Calculated properties

With HSE06+D3(BJ), we obtain for the Rh_Mo defect in 3R-MoS2 (1-in-16 replacement) (remark: doubtful: it includes the strain energy of another functional's geometry) a substitution energy of 4.25 eV.
Calculations on In2Al3As5 [Cm] with DFT-r2SCAN yield an electron effective mass of 0.09 m_e.
Calculations on the (100) surface of Ag2CuSnSe4 [I-42m] (11.4 Å film) with r²SCAN+D3(BJ) yield a density of states within about 0.2 eV of the Fermi level of 0.421 states/eV per atom.
Calculations on Ag4Ta3NbO12 [Im-3m] with SevenNet-l3i5 (machine-learned potential) yield a shear modulus (Hill average) of 81.04 GPa, a Young's modulus (Hill average) of 215.0 GPa, a highest zone-centre vibration of the computed cell of 881.4 cm⁻¹, a Poisson's ratio (Hill average) of 0.326, a longitudinal speed of sound in a polycrystal of 6.215 km/s and a transverse speed of sound in a polycrystal of 3.155 km/s.
Calculations on La2FeSnO6 (11-20) [R-3] (5.8 Å slab) with DFT-PBEsol (remark: not the ground state) yield an electron affinity of 4.20 eV.
With DFT-r2SCAN, we obtain for Ir substituting for Ru in Ca6RuO8 [Fm-3m] (1 in 4) a lattice constant a of 9.426 Å, a mean distance from the doped site to its 6 nearest neighbours of 2.151 Å and a change in volume per atom of 0.017 %.
Calculations on Ca6TiO8 [Fm-3m] with DFT-r2SCAN yield a formation energy of -3.31 eV/atom.
With MVS, we obtain for Hf2NbC3 (001) [I4/mmm] (13.6 Å slab) a density of states within about 0.2 eV of the Fermi level of 0.186 states/eV per atom.
With DFT-r2SCAN, we obtain for V4SiSb2 (101) [I4/mcm] (6.3 Å slab) a surface energy of 1.66 J/m2.
With mTASK, we obtain for In2SeS [Imm2] a calculated band gap of 1.98 eV.
With rVV10, we obtain for As substituting for Te (site 2 of 3) in HfZrSeTe3 [Cm] (1 in 18) a density of states within about 0.4 eV of the Fermi level of 0.237 states/eV per atom.
With DFT-PBEsol, we obtain for the Ti_V defect in Mg2VO4 [Fd-3m] (1-in-4 replacement) a density of states within about 0.4 eV of the Fermi level of 0.284 states/eV per atom, a spin polarisation near the Fermi level of 99.83 %, a net spin moment of the cell of 3 μB and a largest spin moment on one atom of 0.822 μB.